{"formula": "intermetallic Cs3Au3Tl", "sg": "#12", "xc": "DFT (r2SCAN)", "Au 5d PDOS at EF (states/eV/Au atom)": 0.030, "Tl 6s PDOS at EF (states/eV/Tl atom)": 0.032, "Tl 6p PDOS at EF (states/eV/Tl atom)": 0.90}